Computed values

the reaction Al(CH3CH(CH2)CH3)I2* → Al(CH3CH(CH2)CH3)I* + I* on Al/Cu-terminated η2-CuAl(001) (axes b < c < a) | RPBE//rev-vdW-DF2 (remark: this method puts whole depositions too far uphill) | surface reaction energy ΔE, each adsorbate in its own cell: 0.07 eV
N-transfer step from adsorbed NH₂N to the Pt(111) surface, NH₂N* → NH₂* + N* | rev-vdW-DF2 (remark: not checked against measurements) | surface reaction energy ΔE, each adsorbate in its own cell: -0.54 eV